Calculations on C diffusion along the Σ9 (111)/(-1-15)[1-10] asymmetric tilt grain boundary in fcc Cu with RPBE (remark: the same calculation in r2SCAN missed its lab check; metastable, as the host can rebuild around the defect) yield an energy change on segregation from the lowest-energy site in bulk Cu (negative if energetically favourable) of -0.48 eV.

Calculations on platinum diffusion along the CSL heterointerface of Cu(111) and N-terminated TaN(0001) in the WC structure (4:3 lattice match, 30° rotation, strains of -0.6% and -0.6% in TaN) with RPBE (remark: the same calculation in r2SCAN missed its lab check; an idealized interface) yield an energy change on segregation from the lowest-energy site in bulk Cu (negative if energetically favourable) of -0.03 eV.

Calculations on Mg diffusion along the coincidence interface of Cu(001) with TiN(001) (13:9 lattice match, 33.7° rotation, strains of 1.5% and 1.5% in TiN) with DFT-PBEsol (remark: the same calculation in r2SCAN missed its lab check; an idealized interface) yield an energy change on segregation from the lowest-energy site in bulk Cu (negative if energetically favourable) of -0.71 eV.

With DFT-PBEsol, we obtain for Zn diffusion along the Cu(111)/β-Si3N4(0001) coincidence interface (9:1 lattice match, 0° rotation, strains of -0.3% and -0.3% in Si3N4) (remark: the same calculation in r2SCAN missed its lab check; an idealized interface) an energy change on segregation from the lowest-energy site in bulk Cu (negative if energetically favourable) of -0.13 eV.

With RPBE+D4, we obtain for Mn diffusion along the coherent interface of Cu(111) with two sheets of h-BN (matched at 1:1 surface cells, rotated by 0°, BN strained by 0.7% and 0.7%) (remark: the same calculation in r2SCAN missed its lab check; an idealized interface) an energy change on segregation from the lowest-energy site in bulk Cu (negative if energetically favourable) of -0.15 eV.

Calculations on Mg diffusion along the coincidence interface of Cu(111) with C-terminated 3C-SiC(-1-1-1) (13:9 lattice match, 13.9° rotation, strains of -1.4% and -1.4% in SiC) with RPBE (remark: the same calculation in r2SCAN missed its lab check; an idealized interface) yield an energy change on segregation from the lowest-energy site in bulk Cu (negative if energetically favourable) of -0.90 eV.

With RPBE, we obtain for B diffusion along the coincidence interface of Cu(111) with bcc Ta(110) (matched at 14:10 surface cells, rotated by 10.2°, Ta strained by 3.1% and -2.7%) (remark: the same calculation in r2SCAN missed its lab check; an idealized interface) an energy change on segregation from the lowest-energy site in bulk Cu (negative if energetically favourable) of -1.80 eV.

Calculations on N diffusion along the coincidence interface of Cu(111) with N-terminated wurtzite AlN(000-1) (13:9 lattice match, 13.9° rotation, strains of -2.2% and -2.2% in AlN) with DFT-PBEsol (remark: the same calculation in r2SCAN missed its lab check; an idealized interface; the cell's two interfaces act on each other across the thin layer) yield an energy change on segregation from the lowest-energy site in bulk Cu (negative if energetically favourable) of -0.56 eV.

With DFT-PBEsol, we obtain for interphase-boundary diffusion of Ag along the coincidence-matched Cu(111)/Ti(0001) interface (domain matching at 4:3 surface unit cells, 30° twist, Ti carrying strains of -0.6% and -0.6%) (remark: the same calculation in r2SCAN missed its lab check; an idealized interface; may depend on the cell's width) an energy change on segregation from the lowest-energy site in bulk Cu (negative if energetically favourable) of -0.12 eV.